Task: estimate the HISS + one-dimensional multiphonon theory with HSE06 coupling result for a strontium-on-hafnium substitution in monoclinic hafnium oxide (spin magnetic moments of 1 and 0 μB in charge states -1 and -2, respectively) (remark: one charge is never the lowest (negative U); the host also self-traps holes; from an extrapolated curve; near or past the s-wave limit, so it only shows fast capture; such values missed their lab check badly, and real capture can be far faster).
Answer: direct MPE hole capture cross section at 300 K (initial charge -2) 6.1e-14 cm²